Formula	Symmetry	Functional	Bulk modulus [GPa]
Hf₂Zr₄Pb₂SnC₄	P3m1, no. 156	r²SCAN	134
Pb₂Be₈AlTaO₁₄	Pmc2₁, no. 26	r²SCAN	205
Na₃TeF	Pm3̄m, no. 221	r2SCAN+rVV10	35
2H-AgAlO₂	-	r²SCAN	175
Rb₃NaSrCl₆	R3̄c, no. 167	r2SCAN+rVV10	18
Ba3TiO4(O2)	I4/mcm	r²SCAN	72
InGaS₃	R3m, no. 160	r2SCAN+rVV10	42
Pd₂Sc₂O₇	Fd3̄m, no. 227	r²SCAN	217
Zr₂Se	Pnnm, no. 58	r2SCAN+rVV10	129
FeCo₂	I4/mmm, no. 139	r²SCAN	200
In₂AlO₄F	Pnma, no. 62	r2SCAN+rVV10	171
Lu₃Zr₂Bi₃	P6₃/mcm, no. 193	r2SCAN+rVV10	86